DFT results

At the DFT-r2SCAN level, ordered Mg0.25Zn0.75S (space group I-42m) shows a first-neighbor distance r(Zn–S) of 2.34 Å and a first-neighbor distance r(Mg–S) of 2.43 Å. According to r2SCAN+rVV10, gallium oxychloride (space group Pmmn) (absolute temperature 300 K) has a lattice thermal conductivity κ_L in the a direction of 15 W m⁻¹ K⁻¹, a lattice thermal conductivity along [010] of 12 W m⁻¹ K⁻¹ and a c-axis lattice thermal conductivity of 1.4 W m⁻¹ K⁻¹.